First-principles data

[r2SCAN ΔSCF on r2SCAN+rVV10 geometries] Ir(111), with a quarter layer of O in fcc hollows (2×2), I atom (bonded to Hf) of intact adsorbed HfI4, coverage 0.98 per nm² (remark: its lab check passed, but had no case like this; partly dissociated, with a bond stretched by over 18%; at best metastable, as a reacted form is lower; a bond of the surface opens): I 3d5/2 binding energy (referenced to the Fermi level, calibrated to one measured line) = 618.65 eV
[HSE06 ΔSCF on r2SCAN+rVV10 geometries] amorphous SiO2 with a surface Si-CH3 density of 4.1 nm⁻², I atom (in HfI3; bonded to Hf; one of 3 alike) of reacted HfI4 (split into HfI3 (on O) and I (on Si)), adsorbed at an areal density of 0.69/nm² (remark: its lab check passed, but had no case like this; one small patch, and a learned potential made the glass; other products may be lower): I 3d5/2 core-level binding energy (CLBE, from the surface's pre-adsorption vacuum level, aligned to one measured peak) = 625.10 eV
[r2SCAN ΔSCF on r2SCAN+rVV10 geometries] bare alpha-Al2O3 (0001), I atom (bonded to Al of the surface) of reacted HI (split into I (on Al) and H (on O)), adsorbed at an areal density of 0.73/nm² (remark: its lab check passed, but had no case like this; other products may be lower): I 3d5/2 core-level binding energy (CLBE, from the surface's pre-adsorption vacuum level, aligned to one measured peak) = 624.34 eV
[r2SCAN ΔSCF on r2SCAN+rVV10 geometries] clean Ru(0001), I atom (in I3Ti; bonded to Ti, and to 3 Ru of the surface; one of 3 alike) of reacted TiI4 (split into I3Ti (on Ru) and I (on Ru)), adsorbed at an areal density of 0.99/nm² (remark: its lab check passed, but had no case like this; other products may be lower): I 3d5/2 binding energy (referenced to the Fermi level, calibrated to one measured line) = 620.30 eV